DFT results

| formula | symmetry | functional | polaron-renormalized hole effective mass [m0] |
|---|---|---|---|
| AgMg2AlSe4 | I-42m | r²SCAN+rVV10 and r²SCAN | 2.9 |
| AgRhSnS4 | Imma, no. 74 | DFT (r2SCAN) | 1.0 |
| Ca2ZnWN4 | Pmn21, no. 31 | DFT (r2SCAN) | 10 |
| Sr5Si2N6 | C2/c | DFT (r2SCAN) | 3.9 |
| AlNbO4 | Pnc2 | DFT (r2SCAN) | 7.3 |
| PdGeS3 | C2/m, no. 12 | r²SCAN+rVV10 and r²SCAN | 1.2 |
| ErBi2O4Br | P4/mmm, no. 123 | DFT (r2SCAN) | 1.8 |
| La2SnO2S3 | Pnma, no. 62 | DFT (r2SCAN) | 1.9 |
| Y2ScInS6 | R3, no. 146 | DFT (r2SCAN) | 1.5 |
| AgInSeS | Cc | r²SCAN+rVV10 and r²SCAN | 0.47 |
| Zn5In2Te8 | I-4m2, no. 119 | r²SCAN+rVV10 and r²SCAN | 0.54 |
| SrRh2(SeO3)4 | P2/m, no. 10 | DFT (r2SCAN) | 9.1 |
| Y2ZrO5 | Pnma, no. 62 | DFT (r2SCAN) | 2.7 |
| SbSiTe3 | R-3, no. 148 | r²SCAN+rVV10 and r²SCAN | 0.78 |
| YPSe2S2 | P-1, no. 2 | r²SCAN+rVV10 and r²SCAN | 2.3 |
| Li3BS3 | Pnma, no. 62 | DFT (r2SCAN) | 3.2 |
| BiNbO4 | I41/a | DFT (r2SCAN) | 3.5 |
| Ba2Pt3O8 | C2/m, no. 12 | DFT (r2SCAN) | 4.8 |
| MgSnN2 | I-42d | DFT (r2SCAN) | 1.9 |
| CuAu-ordered GaAlAs2 | P-4m2 | DFT (r2SCAN) | 0.48 |
| Ba2TiSe4 | P21/m | r²SCAN+rVV10 and r²SCAN | 2.5 |
| CaY2Te4 | P2/m, no. 10 | r²SCAN+rVV10 and r²SCAN | 0.59 |
| CdSiAsP | I212121, no. 24 | DFT (r2SCAN) | 0.32 |
| Cd2ZnTe3 | Cc | r²SCAN+rVV10 and r²SCAN | 0.61 |